First-principles data

RPBE ΔSCF on r2SCAN+rVV10 geometries run on θ-TaN(0001), with a full layer of NH in the places of the next N, Mo atom (in ClMoO2; bonded to 2 O and Cl, and to N of the surface) of the adsorbed product of the step N-H* + MoO2Cl2 → N-MoO2Cl* + HCl, coverage 1.12 per nm² (remark: its lab check passed, but had no case like this; an idealized termination; the program warned about the relaxation's electronic state; the slab is probably too thin, so it may be 0.4 eV off; its calibration, in a metal, may not carry over; the product may have lower forms; less sure for a transition metal in a compound) finished: Mo 3d5/2 core-level binding energy (CLBE, Fermi-level reference, aligned to one measured peak) = 230.10 eV